α-aluminum oxide, complex of the O self-interstitial and a substitutional Ga impurity at the Al site (O_i–Ga_Al), charge 0, atom: Al with 7 O at 1.84 to 2.28 Å, 1.8 Å from the defect; PBEsol ΔSCF on r2SCAN geometries (remark: such values missed their lab check, which had only other elements); change in aluminum 2p binding energy from its perfect-crystal value 0.13 eV
wurtzite AlN (P63mc), vacancy of N next to interstitial H, charge -2, atom: Al with 3 N at 1.92 to 1.97 Å, 1.9 Å from the defect; PBEsol ΔSCF on r2SCAN geometries (remark: such values missed their lab check, which had only other elements); change in aluminum 2p binding energy from its perfect-crystal value -1.68 eV